DFT results

| Compound | Symmetry | Theory | Result |
|---|---|---|---|
| Pd₂TlH | I4̄m2 | r²SCAN+rVV10 | mass density 12.57 g/cm³; decomposition energy ΔEd (compound minus competing phases) 127 meV atom⁻¹; cohesion energy 3.50 eV atom⁻¹; DOS(EF) 0.33 per eV per atom |
| B₁₃N₁₁ | C2/m | r²SCAN | atomic volume 9.6 Å3/atom |
| Ta24InSe7 | P4mm | r²SCAN+rVV10 | atomic volume 18.5 Å3/atom |
| zincblende beryllium polonide | F4̄3m | HSE06 with spin-orbit coupling | calculated band gap Eg 1.36 eV |